First-principles data

crystal	theory	remark	step-down rate per path via exchange with a step-edge atom at 25 °C [s⁻¹]	step-down rate per path via exchange with a step-edge atom at 100 °C [s⁻¹]	step-down rate per path via exchange with a step-edge atom at 250 °C [s⁻¹]	step-down rate per path via exchange with a step-edge atom at 400 °C [s⁻¹]
isolated Nb adatom at a close-packed step edge of W(110)	transition-state theory on r2SCAN+rVV10	this method missed its lab check on barriers; the slab's magnetism may be an artefact; the prefactor is assumed, and may be tenfold off	2.9e-13	2.8e-08	0.013	19
a single Mg adatom at a close-packed step of Al(100)	transition-state theory on r2SCAN+rVV10	this method missed its lab check on barriers; the prefactor is assumed, and may be tenfold off	6400	420000	5e+07	7.1e+08
isolated In adatom at a close-packed step edge of Nb(110)	transition-state theory on PBEsol	the same calculation in r2SCAN+rVV10 missed its lab check on barriers; the prefactor is assumed, and may be tenfold off	13	2000	650000	1.6e+07
lone Co adatom on stepped Ag(111) at the B step (triangular microfacet)	transition-state theory on RPBE with r2SCAN+rVV10's prefactor	the same calculation in r2SCAN+rVV10 missed its lab check on barriers; the prefactor is assumed, and may be tenfold off; only a scale, as the barrier is under 3 kT	1.6e+11	2.7e+11	4.9e+11	6.8e+11
lone Ru adatom at an A step (square microfacet) of Ru(0001), with Cu at every third step-edge site	transition-state theory on PBEsol	the same calculation in r2SCAN+rVV10 missed its lab check on barriers; a lower route may have been missed; the added element's arrangement is assumed; the prefactor is assumed, and may be tenfold off	3400	220000	2.5e+07	3.5e+08